According to r²SCAN+rVV10, the (101) surface of tetragonal KSrCu2Te4 [No. 107] has a γ_surf of 0.44 J/m². According to r²SCAN+rVV10, cubic Zr3AlO [No. 221] has a calculated bandgap of 0.00 eV. According to r²SCAN, at 300 K with vibrations, CaPdAlSi2 [I-4m2] has a phonon-corrected volume V at 300 K from the r2SCAN meta-GGA of 17.81 Å³/atom. According to r²SCAN+rVV10, from the optical spectrum, hexagonal NbFeGe [No. 189] has a ħω_p (Drude) of 1.81 eV. According to DFT (r2SCAN), tetragonal Ir2AgGa [No. 123] has a net spin moment of 0.00 Bohr magnetons per atom. At the DFT (r2SCAN) level, tetragonal Ni6GaAs [No. 123] shows a shear elastic modulus of 89 GPa and a Young's modulus E of 233 GPa. At the OFR2 level, RhPt3 [I4/mmm] shows a volume of 14.7 Å³/atom. At the DFT (r2SCAN) level, cubic MgCr2Te4 [No. 227] shows a formation enthalpy of -0.62 eV/atom. According to Eliashberg theory (on r²SCAN's linear response, with PBEsol's spin-orbit correction), orthorhombic SrAuGa [No. 62] (spin-orbit: if heavy) has a coherence length ξ of the defect-free superconductor from r2SCAN, with any correction for spin-orbit interaction of 775 nm and an electron–phonon coupling constant times mean square phonon energy of 55.8 meV². According to HSE06 with independent particles, at long wavelengths, rhombohedral Cu3ScSe3 [No. 148] has a static birefringence Δn (HSE06, IPA) of 0.176 and a static refractive index (HSE06, independent-particle approximation) of 3.02. According to anisotropic Eliashberg theory in r²SCAN, orthorhombic Sr2Ag5Ga5 [No. 47] has an anisotropic Eliashberg T_c (r2SCAN, with any spin-orbit correction) of 2.5 K. At the strained cells' stresses (r²SCAN+rVV10) level, tetragonal RbKTe [No. 129] shows a longitudinal elastic constant c_l (input to AMSET) of 24 GPa. According to DFT (r2SCAN), MgPd2 [Pnma] has a shear elastic modulus of 44 GPa and a Young's modulus E of 119 GPa. At the DFT (r2SCAN) level, the (20-1) surface of perrierite-type Sr4Ti5Si4O22 [No. 12] shows a γ_surf of 1.23 J/m². According to DFT (r2SCAN), tetragonal HfNi2B2 [No. 139] has a ρ of 10.44 g cm⁻³, an E_compound − E_competing phases of 32 meV per atom, an E_coh per atom of 6.29 eV/atom and an electronic DOS g(E_F) of 0.50 per eV per atom. At the DFT-PBEsol level, tetragonal Sc3MgIn4 [No. 139] shows a compression modulus of 69 GPa. According to HSE06, on the structure from r²SCANh, of the electrons alone, at long wavelengths, Ca2GeO4 [Pnma] has a HSE06 refractive index of 1.691 and a birefringence at the HSE06 level of 0.046. According to r²SCAN+rVV10, the (001) surface of tetragonal Y5CSe4 [No. 87] has a γ_surf of 0.75 J/m². At the DFT (r2SCAN) level, antifluorite Mg2Ge [Fm-3m] shows a κ_L along the highest-κ direction at 300 K (r2SCAN, BTE) of 10.14 W m-1 K-1. According to DFT (r2SCAN), orthorhombic NaZnGe [No. 44] has a superconducting gap variation across the Fermi surface (r2SCAN, SOC-corrected where applicable) of 30 %, a r2SCAN London penetration depth λ_L in the clean limit, including any SOC correction of 84 nm, a coherence length ξ of the defect-free superconductor from r2SCAN, with any correction for spin-orbit interaction of 60 nm, an electron–phonon coupling constant times mean square phonon energy (r2SCAN, including any spin–orbit correction) of 126 meV² and an Allen–Dynes logarithmic average frequency of 8.5 meV. According to DFT (r2SCAN), the (110) surface of VCoSb [F-43m] has a work function Φ of 4.43 eV. At the r²SCAN, with a core hole level, c-BP (element: P) shows a mean E_B(P 2p3/2) with the core hole included of 129.20 eV and a range of P 2p3/2 core-level binding energies across sites of 0.00 eV. According to DFT (r2SCAN), the (11-1) surface of monoclinic LiGaGe2Se6 [No. 9] has a γ_surf of 0.21 J/m². At the isotropic Eliashberg theory in r²SCAN level, hexagonal V2RhC [No. 194] shows a superconducting critical temperature T_c (isotropic Migdal–Eliashberg, r2SCAN) of 1.0 K.